Compound & Space group & Theory & Calculated bandgap energy [eV] \\
\hline
Ti6CSb & R-3 & HISS & 0.00 \\
C₆H₈I₄Hg₂N₂ & P1̄ & LDA & 2.05 \\